1. monoclinic W₃Mo₂Cl₁₅ [C2/m]: r²SCAN+U+rVV10 crystal density 4.38 g cm⁻³, energy relative to the most stable decomposition products 27 meV per atom
2. monoclinic TiNbCl₈ [C2]: r²SCAN+rVV10 crystal density 2.91 g cm⁻³, cohesive energy (E_coh) 3.93 eV per atom